* tetragonal Pt₅AgSi in P4/mmm, Ga substitutional on Si, substituted fraction x = 1/4: optB88-vdW (remark: doubtful: it includes the strain energy of another functional's geometry) substitutional energy 0.87 eV
* ZrRu2Sn in Fm-3m, Si substituting for Sn, 1 in 8: r2SCAN substitutional energy -0.30 eV